Computed values

Calculations on Cu3Au-type PaIr₃ ((001) biaxial strain, ε = -2.4%) with DFT-PBEsol (remark: without LO-TO splitting) yield a highest zone-center phonon frequency of 189 cm-1. Calculations on NiFe₂ in I4/mmm, tetragonal with AM05 yield a density of states within about 0.2 eV of the Fermi level of 0.805 states/eV per atom, a mean Fermi velocity of 3.564 10⁵ m/s, a spin polarisation near the Fermi level of -14.01 % and a largest spin moment on one atom of 2.434 μB.